crystal	symmetry	system	functional	remark	result
sinoite (Si₂ON₂)	-	Mo replacing Si, at the chemical-potential limit giving the lowest formation energy, Δμ(Mo) = 0 eV, Δμ(Si) = -1.53 eV (elemental references)	r2SCAN with HSE06 band edges	an unsure finite-size correction; not checked against measurements	ΔEf(q = -3) with the Fermi energy at the VBM 19.25 eV; ΔEf(q = -4) with the Fermi energy at the VBM 26.37 eV
the reaction CCHCH(O)CHCHC* → CCHCHC(O)CHC* + H* on Ru(10-15)	-	-	rev-vdW-DF2	-	r(C···H) of the scissile bond in the transition structure 1.47 angstrom; ν_imag of the transition state (magnitude, slab frozen) 667 cm⁻¹; q_Bader(ads) at the TS -1.42 e; ΔE_ZPE‡ for the forward reaction -0.17 eV
reaction Hf(N(CH₃)₂)4(g) + SiH₄(g) → Hf(N(CH₃)₂)3(SiH₃)(g) + HN(CH₃)₂(g)	-	-	ωB97X-D3(BJ)	-	d(Hf–Si) of the new bond in the first product 2.74 angstrom; Mayer bond index for the Hf-Si bond formed in the first product 0.91; charge on Hf in the first product from Hirshfeld population analysis 0.59 e; length of the newly formed H–N bond in the second product 1.01 angstrom; H-N Mayer BO (bond formed, product 2) 0.98
adsorbed Si₂Cl₆ on bare Ta(110)	-	coverage 0.81 per nm², reacted: split into SiCl (on Ta), 5 × Cl (on Ta) and Si (on Ta), 1 Si-Si and 5 Si-Cl bonds opened	rev-vdW-DF2	the same calculation in r2SCAN+rVV10 missed its lab check; other products may be lower	ΔE_ads, reactive, from the gas phase (exothermic < 0) -10.31 eV
amorphous Al₂O₃ with 7.2 OH/nm²	-	reaction MoCl5 → MoCl4* + Cl* at a full inhibitor layer of hexanethiol (bound by HexSH + OH* → C6H13S* + H2O; 4.5 per nm²), less one molecule per cell,, 1.11 nm² slab cell, gas phase at 10 Pa	transition-state theory on optB88-vdW//r2SCAN+rVV10	not checked against measurements; one patch of a glass that a learned potential made; the slab has a lower form; the top may be a constrained point on the way into the layer; with estimated vibrations	lg(k/s⁻¹) for the reaction starting from the adsorbed state, 400 °C 3.5
strained Si₀.₅Ge₀.₅(001)-(2×1):H, lattice-matched in plane to Si (strain −2.0%)	-	reaction SiH4(g) + H* → SiH3* + H2(g) (exchange with a surface group; the molecule's Si atom gives one of its own H atoms to the leaving group, and takes the surface's) at a surface Si atom, periodic surface cell, 2.36 nm²	RPBE//r2SCAN+rVV10	not checked against measurements; one random arrangement of the alloy	reactant adsorption energy (negative if bound) 0.17 eV; reaction energy ΔE, separated reactants → separated products 0.01 eV; ΔE_rxn from the separated reactants to the adsorbed products, prior to desorption 0.07 eV; energy cost of desorbing the gaseous product from the surface -0.06 eV
dissociative electron capture by gaseous FeH₂(CO) to give FeH(CO) + H⁻	-	-	B2GP-PLYP-D3(BJ)//ωB97X-D3(BJ)	not checked against measurements; a ground state's spin is unsure; spin-contaminated	thermodynamic energy threshold E_thr at 0 K 0.93 eV
BaRh₃Pb₆	Cmcm	structure optimized with r2SCAN, axes chosen so that b > a > c	r2SCAN+SOC + Boltzmann transport with a constant mean free path	not checked against measurements	[ρ(B) − ρ(0)]/ρ(0) (orbital, B ⊥ J, mean of three axes, Bλ = 100 T nm) 2.8 %; [ρ(B) − ρ(0)]/ρ(0) (orbital, B ⊥ J, mean of three axes, Bλ = 1000 T nm) 79 %; three-axis-averaged longitudinal orbital magnetoresistance at Bλ = 100 T·nm 0.94 %; three-axis-averaged longitudinal orbital magnetoresistance at Bλ = 1000 T·nm 18 %